Computed values

regular Si-Si bond with added Cl near the SiO$_{2}$/Si(001) interface (model 2), in the silicon, 1.9 Å away from interface 1 | HISS (remark: one site in one model; the passivant doesn't stay bonded at the defect; the defect moves or rebonds away from this site; its rebonding leaves an atom further out short of a bond; the same calculation in HSE06 missed its lab check) | thermodynamic transition level ε(0/-1) relative to the Si valence band maximum 0.92 eV